Computed values

TaNbMo2 (space group P4/mmm, tetragonal) / DFT (r2SCAN) / mean Bader effective charge QB of Ta 0.51 e / mean Bader effective charge QB of Nb 0.62 e / mean Bader effective charge QB of Mo -0.56 e
SrCoOSe (space group P63mc, hexagonal) / DFT (r2SCAN) / elastic stiffness C11 114 GPa / elastic stiffness C12 52.8 GPa / elastic stiffness C13 41.1 GPa / elastic stiffness C33 85.0 GPa / elastic stiffness C44 33.5 GPa
Rb2MgGeCl6 (space group Fm-3m, cubic) / r²SCAN+rVV10 / average Bader volume of Rb 28.5 Å^3 / average Bader volume of Mg 5.4 Å^3 / average Bader volume of Ge 15.2 Å^3 / average Bader volume of Cl 31.2 Å^3
Y2IrSn2 (space group C2/m, monoclinic) / DFT (r2SCAN) / tin 5p occupation number per atom 2.9 / band center ε_5p − EF of occupied Sn states -2.83 eV
C4H10Co2Cs2O12P4 (space group P21/c, monoclinic) / r²SCAN+rVV10 / mean combined spin moment of each Co atom and the polarization it induces 3 μ_B
CaScRuO6 (space group P-31c, trigonal) / DFT (r2SCAN) / Js 0.10 T / degree of spin polarisation at the Fermi energy 100 %
YFeGa (space group C2/m, monoclinic) / DFT (r2SCAN) / mean Bader effective charge QB of Y 1.53 e / mean Bader effective charge QB of Fe -0.70 e / mean Bader effective charge QB of Ga -0.83 e
MnCuZn2 (space group P4/mmm, tetragonal) / DFT (r2SCAN) / net spin moment 0.00 μB per atom
Sc3HfC2Se2 (space group P3m1, trigonal) / DFT (r2SCAN) / scandium 3d occupation number per atom 1.8 / band center ε_3d − EF of occupied Sc states -3.09 eV / hafnium 5d occupation number per atom 2.8 / carbon 2p occupation number per atom 3.5 / band center ε_2p − EF of occupied C states -2.63 eV / selenium 4p occupation number per atom 4.7
MgVRhIr (space group F-43m, cubic) / DFT (r2SCAN) / vanadium 3d occupation number per atom 3.8 / band center ε_3d − EF of occupied V states -2.68 eV / rhodium 4d occupation number per atom 8.5 / band center ε_4d − EF of occupied Rh states -3.27 eV / iridium 5d occupation number per atom 8.2 / band center ε_5d − EF of occupied Ir states -3.55 eV
NiAuF (space group Cmc21, orthorhombic) / DFT (r2SCAN) / max. atomic-sphere spin moment ms 1.39 μ_B / splitting between spin-up and spin-down bands averaged over the top 1 eV of filled states 0.030 eV / avg. spin splitting (CBM to CBM + 1 eV) 0.066 eV / maximal spin polarization P of the charge current 24 % / E(best non-AM order) − E(best AM order) 16 meV per magnetic atom
YCuAu4Zn2 (space group R-3m, rhombohedral) / DFT (r2SCAN) / absorption cross section per particle volume (C_abs/V) for a small sphere immersed in water, 400 to 700 nm 24 μm²/μm³ / absorption cross section per particle volume (C_abs/V) for a small sphere immersed in water, 700 to 1350 nm 3.0 μm²/μm³
YHf2NiCu2Al3 (space group Amm2) / DFT (r2SCAN) (remark: metallic, and in good metals electrons carry most of the heat) / bulk/shear modulus ratio 1.93 / longitudinal elastic wave velocity (vl) 5.17 km s⁻¹ / transverse elastic wave velocity vt 2.86 km s⁻¹ / mean acoustic wave velocity 3.19 km s⁻¹ / TD 371 K / κph,min 0.93 W m-1 K-1
Ti2CoIr2CuIn2 (space group P-4m2, tetragonal) / DFT (r2SCAN) / average Bader volume of Ti 9.8 Å^3 / average Bader volume of Co 13.7 Å^3 / average Bader volume of Ir 22.6 Å^3 / average Bader volume of Cu 13.6 Å^3 / average Bader volume of In 15.2 Å^3
TiV2Mo2 (space group Cmcm, orthorhombic) / DFT (r2SCAN) / titanium 3d occupation number per atom 2.9 / band center ε_3d − EF of occupied Ti states -1.59 eV / vanadium 3d occupation number per atom 3.9 / band center ε_3d − EF of occupied V states -1.42 eV / molybdenum 4d occupation number per atom 5.4 / band center ε_4d − EF of occupied Mo states -2.02 eV
LiAc3Cr2O9 (space group C2, monoclinic) / r²SCAN+U / average Bader volume of Li 2.7 Å^3 / average Bader volume of Cr 6.5 Å^3 / average Bader volume of Ac 19.6 Å^3 / average Bader volume of O 11.8 Å^3
SrCaZr2O6 (space group Cmmm, orthorhombic) / DFT (r2SCAN) / zirconium 4d occupation number per atom 1.8 / barycentre of the filled part of the Zr 4d band referenced to the valence band edge Ev -2.84 eV / oxygen 2p occupation number per atom 5.1 / barycentre of the filled part of the O 2p band referenced to the valence band edge Ev -1.73 eV
SrRu2Si2 (space group Fddd) / DFT (r2SCAN) / orbital-resolved DOS at EF for Sr 4d (eV⁻¹ per Sr atom) 0.12 / orbital-resolved DOS at EF for Ru 4d (eV⁻¹ per Ru atom) 0.28 / orbital-resolved DOS at EF for Si 3p (eV⁻¹ per Si atom) 0.13
HfMnGe (space group Pnma, orthorhombic) / r²SCAN + SOC / MCA constant 0.70 MJ/m³ / MCA energy 0.22 meV per magnetic atom
KYbAsS4 (space group P21/m, monoclinic) / r²SCAN+rVV10 / calculated band gap Eg 0.06 eV
Y4NiAg3 (space group P4/mmm, tetragonal) / DFT (r2SCAN) (remark: metallic, and in good metals electrons carry most of the heat) / bulk/shear modulus ratio 2.65 / longitudinal elastic wave velocity (vl) 4.10 km s⁻¹ / transverse elastic wave velocity vt 2.06 km s⁻¹ / mean acoustic wave velocity 2.31 km s⁻¹ / TD 243 K / κph,min 0.57 W m-1 K-1
Y4Pt3Zn (space group Imm2, orthorhombic) / DFT (r2SCAN) / hyperbolic bandwidth 0.00 eV / average imaginary part of the interband relative permittivity (800–2500 nm) 51
Hf2Ta2Ir (space group I4/mmm, tetragonal) / DFT (r2SCAN) / ε″ (interband, 0.5 eV) 76 / ε″ (interband, 0.75 eV) 69 / ε″ (interband, 1 eV) 51 / ε″ (interband, 1.25 eV) 32 / ε″ (interband, 1.5 eV) 20 / ε″ (interband, 2 eV) 20
Rb2UTe2Se (space group C2/m, monoclinic) / r²SCAN+rVV10 / electron density-of-states effective mass 11 m_0 / CB effective density of states at 300 K 9.6e+20 per cm³ / energy separation to the next conduction band of the same spin 0.00 eV / hole effective mass 10 m_0 / mdh* 10 m_0 / effective density of states in the valence band at 300 K 8.1e+20 per cm³